Compound	Space group	Theory	Result
NdHoCl3	C2/m	r2SCAN+rVV10	electron effective mass mn* (density of states) 4.6 m0; effective conduction band density of states (300 K) 2.5e+20 cm⁻³; spacing of the two lowest CBs 0.03 eV; effective mass of holes 2.1 m0; hole density-of-states effective mass 5.1 m0; Nv at 300 K 2.9e+20 cm⁻³
WScMnO6	P42nm	r2SCAN+U	electron effective mass mn* (density of states) 20 m0; effective conduction band density of states (300 K) 2.2e+21 cm⁻³; separation between the lowest conduction band and the next one of the same spin 0.00 eV; effective mass of holes 6.1 m0; hole density-of-states effective mass 5.5 m0; Nv at 300 K 3.2e+20 cm⁻³
TlRbS3	P21	r2SCAN+rVV10	electron effective mass mn* (density of states) 1.7 m0; effective conduction band density of states (300 K) 5.5e+19 cm⁻³; spacing of the two lowest CBs 0.71 eV; effective mass of holes 1.4 m0; hole density-of-states effective mass 3.5 m0; Nv at 300 K 1.7e+20 cm⁻³
Bi2Pb4S7	R-3m	r2SCAN+rVV10	electron effective mass mn* (density of states) 0.51 m0; effective conduction band density of states (300 K) 9.2e+18 cm⁻³; spacing of the two lowest CBs 0.17 eV; effective mass of holes 0.81 m0; hole density-of-states effective mass 1.2 m0; Nv at 300 K 3.5e+19 cm⁻³
USc2Tl2Se6	C2/m	r2SCAN+rVV10	electron effective mass mn* (density of states) 2.2 m0; effective conduction band density of states (300 K) 8.1e+19 cm⁻³; separation between the lowest conduction band and the next one of the same spin 0.23 eV; separation between the spin-up and spin-down conduction band minima 0.67 eV; effective mass of holes 2.2 m0; hole density-of-states effective mass 2.1 m0
Na14Cd2O9	P-3	DFT-r2SCAN	electron effective mass mn* (density of states) 0.35 m0; effective conduction band density of states (300 K) 5.2e+18 cm⁻³; spacing of the two lowest CBs 1.96 eV; effective mass of holes 27 m0; hole density-of-states effective mass 25 m0; Nv at 300 K 3.2e+21 cm⁻³
NH3SO3	Pbca	r2SCAN+rVV10	electron effective mass mn* (density of states) 0.54 m0; effective conduction band density of states (300 K) 9.8e+18 cm⁻³; spacing of the two lowest CBs 1.13 eV; effective mass of holes 28 m0; hole density-of-states effective mass 30 m0; Nv at 300 K 4.2e+21 cm⁻³
AcBiCr2O6	R3	r2SCAN+U	electron effective mass mn* (density of states) 0.33 m0; effective conduction band density of states (300 K) 4.7e+18 cm⁻³; separation between the lowest conduction band and the next one of the same spin 0.97 eV; separation between the spin-up and spin-down conduction band minima 0.20 eV; effective mass of holes 3.9 m0; hole density-of-states effective mass 10 m0
PuAgKCl6	P-31c	r2SCAN+rVV10	electron effective mass mn* (density of states) 20 m0; effective conduction band density of states (300 K) 2.2e+21 cm⁻³; separation between the lowest conduction band and the next one of the same spin 0.00 eV; effective mass of holes 28 m0; hole density-of-states effective mass 20 m0; Nv at 300 K 2.3e+21 cm⁻³
Rb2GeTe3O12	R-3m	DFT-r2SCAN	electron effective mass mn* (density of states) 0.29 m0; effective conduction band density of states (300 K) 3.9e+18 cm⁻³; spacing of the two lowest CBs 4.12 eV; effective mass of holes 3.2 m0; hole density-of-states effective mass 7.8 m0; Nv at 300 K 5.5e+20 cm⁻³
C6H6N4O	P21/c	r2SCAN+rVV10	electron effective mass mn* (density of states) 6.5 m0; effective conduction band density of states (300 K) 4.1e+20 cm⁻³; spacing of the two lowest CBs 0.00 eV; effective mass of holes 1.6 m0; hole density-of-states effective mass 2.0 m0; Nv at 300 K 7.1e+19 cm⁻³
MnCs4As2Cl12	R-3m	r2SCAN+U+rVV10	electron effective mass mn* (density of states) 1.4 m0; effective conduction band density of states (300 K) 4.4e+19 cm⁻³; separation between the lowest conduction band and the next one of the same spin 0.12 eV; effective mass of holes 2.0 m0; hole density-of-states effective mass 3.7 m0; Nv at 300 K 1.8e+20 cm⁻³
C12H14N2O10U	P-1	r2SCAN+rVV10	electron effective mass mn* (density of states) 26 m0; effective conduction band density of states (300 K) 3.3e+21 cm⁻³; spacing of the two lowest CBs 0.00 eV; effective mass of holes 14 m0; hole density-of-states effective mass 9.2 m0; Nv at 300 K 7e+20 cm⁻³
AlIn3Sb4	I-42m	r2SCAN+rVV10	electron effective mass mn* (density of states) 0.041 m0; effective conduction band density of states (300 K) 2.1e+17 cm⁻³; spacing of the two lowest CBs 0.80 eV; effective mass of holes 0.34 m0; hole density-of-states effective mass 0.91 m0; Nv at 300 K 2.2e+19 cm⁻³
Rb4AtBr3	Cmmm	r2SCAN+rVV10	electron effective mass mn* (density of states) 0.35 m0; effective conduction band density of states (300 K) 5.2e+18 cm⁻³; spacing of the two lowest CBs 1.07 eV; effective mass of holes 2.3 m0; hole density-of-states effective mass 4.8 m0; Nv at 300 K 2.7e+20 cm⁻³
TcIn3Na3O8	R-3m	DFT-r2SCAN	electron effective mass mn* (density of states) 0.52 m0; effective conduction band density of states (300 K) 9.3e+18 cm⁻³; separation between the lowest conduction band and the next one of the same spin 0.44 eV; effective mass of holes 7.0 m0; hole density-of-states effective mass 9.8 m0; Nv at 300 K 7.7e+20 cm⁻³
SrCa2WO6	R3	DFT-r2SCAN	electron effective mass mn* (density of states) 22 m0; effective conduction band density of states (300 K) 2.5e+21 cm⁻³; spacing of the two lowest CBs 0.02 eV; effective mass of holes 12 m0; hole density-of-states effective mass 14 m0; Nv at 300 K 1.3e+21 cm⁻³
C11H15N3O6S	P21	r2SCAN+rVV10	electron effective mass mn* (density of states) 9.8 m0; effective conduction band density of states (300 K) 7.7e+20 cm⁻³; spacing of the two lowest CBs 0.00 eV; effective mass of holes 10 m0; hole density-of-states effective mass 6.5 m0; Nv at 300 K 4.1e+20 cm⁻³
α-bismuth tetratitanate	-	DFT-r2SCAN	electron effective mass mn* (density of states) 2.3 m0; effective conduction band density of states (300 K) 9e+19 cm⁻³; spacing of the two lowest CBs 0.00 eV; effective mass of holes 2.0 m0; hole density-of-states effective mass 4.6 m0; Nv at 300 K 2.5e+20 cm⁻³
Li3WP2O8	C2/m	r2SCAN+U	electron effective mass mn* (density of states) 2.3 m0; effective conduction band density of states (300 K) 8.6e+19 cm⁻³; separation between the lowest conduction band and the next one of the same spin 0.21 eV; effective mass of holes 24 m0; hole density-of-states effective mass 15 m0; Nv at 300 K 1.5e+21 cm⁻³
C8H7BrO2Ru	P-1	r2SCAN+rVV10	electron effective mass mn* (density of states) 6.0 m0; effective conduction band density of states (300 K) 3.7e+20 cm⁻³; spacing of the two lowest CBs 0.01 eV; effective mass of holes 16 m0; hole density-of-states effective mass 11 m0; Nv at 300 K 9.1e+20 cm⁻³
In4CdI6	P4/mnc	r2SCAN+rVV10	electron effective mass mn* (density of states) 0.32 m0; effective conduction band density of states (300 K) 4.5e+18 cm⁻³; spacing of the two lowest CBs 0.26 eV; effective mass of holes 0.64 m0; hole density-of-states effective mass 1.4 m0; Nv at 300 K 4.3e+19 cm⁻³
CrSrSeO6	C2	DFT-r2SCAN	electron effective mass mn* (density of states) 16 m0; effective conduction band density of states (300 K) 1.6e+21 cm⁻³; separation between the lowest conduction band and the next one of the same spin 1.04 eV; effective mass of holes 9.2 m0; hole density-of-states effective mass 11 m0; Nv at 300 K 8.6e+20 cm⁻³
PbBaBr4	P4/mmm	r2SCAN+rVV10	electron effective mass mn* (density of states) 0.44 m0; effective conduction band density of states (300 K) 7.4e+18 cm⁻³; spacing of the two lowest CBs 1.48 eV; effective mass of holes 1.2 m0; hole density-of-states effective mass 3.5 m0; Nv at 300 K 1.7e+20 cm⁻³
CsRbIn2Cl8	I-4	r2SCAN+rVV10	electron effective mass mn* (density of states) 0.63 m0; effective conduction band density of states (300 K) 1.3e+19 cm⁻³; spacing of the two lowest CBs 0.86 eV; effective mass of holes 10 m0; hole density-of-states effective mass 13 m0; Nv at 300 K 1.1e+21 cm⁻³
CdRb4Si2O7	P-1	DFT-r2SCAN	electron effective mass mn* (density of states) 0.55 m0; effective conduction band density of states (300 K) 1e+19 cm⁻³; spacing of the two lowest CBs 1.85 eV; effective mass of holes 10 m0; hole density-of-states effective mass 15 m0; Nv at 300 K 1.5e+21 cm⁻³
HgEuKSb	F-43m	r2SCAN+rVV10	electron effective mass mn* (density of states) 0.97 m0; effective conduction band density of states (300 K) 2.4e+19 cm⁻³; separation between the lowest conduction band and the next one of the same spin 0.60 eV; separation between the spin-up and spin-down conduction band minima 0.25 eV; effective mass of holes 1.1 m0; hole density-of-states effective mass 4.7 m0
C4H11N2O6P	P21	r2SCAN+rVV10	electron effective mass mn* (density of states) 5.1 m0; effective conduction band density of states (300 K) 2.9e+20 cm⁻³; spacing of the two lowest CBs 0.07 eV; effective mass of holes 7.9 m0; hole density-of-states effective mass 5.3 m0; Nv at 300 K 3e+20 cm⁻³
VCaSeO6	P-31c	DFT-r2SCAN	electron effective mass mn* (density of states) 7.6 m0; effective conduction band density of states (300 K) 5.3e+20 cm⁻³; separation between the lowest conduction band and the next one of the same spin 0.00 eV; effective mass of holes 6.4 m0; hole density-of-states effective mass 9.2 m0; Nv at 300 K 7e+20 cm⁻³
Li2PaSbO6	R-3	DFT-r2SCAN	electron effective mass mn* (density of states) 44 m0; effective conduction band density of states (300 K) 7.3e+21 cm⁻³; spacing of the two lowest CBs 0.01 eV; effective mass of holes 1.3 m0; hole density-of-states effective mass 4.0 m0; Nv at 300 K 2e+20 cm⁻³
AuFr2Br	R-3m	r2SCAN+rVV10	electron effective mass mn* (density of states) 0.37 m0; effective conduction band density of states (300 K) 5.7e+18 cm⁻³; spacing of the two lowest CBs 2.24 eV; effective mass of holes 2.9 m0; hole density-of-states effective mass 7.9 m0; Nv at 300 K 5.5e+20 cm⁻³
Mo3MgS4	P-1	DFT-r2SCAN	electron effective mass mn* (density of states) 1.9 m0; effective conduction band density of states (300 K) 6.8e+19 cm⁻³; spacing of the two lowest CBs 0.25 eV; effective mass of holes 1.8 m0; hole density-of-states effective mass 3.0 m0; Nv at 300 K 1.3e+20 cm⁻³